According to perturbation theory (r²SCAN), zincblende Ge0.5Si0.5 has an electronic permittivity, as AMSET was given it of 13.0.
At the perturbation theory (r²SCAN) level, tetragonal AgGa3As2Se2 (space group P-4m2) shows an electronic permittivity, as AMSET was given it of 9.9.
At the perturbation theory (r²SCAN) level, KMgBO3 (space group P213) shows an electronic permittivity, as AMSET was given it of 2.4.
At the perturbation theory (r²SCAN) level, Be2SnSiSb4 (space group I-4) shows an electronic permittivity, as AMSET was given it of 13.2.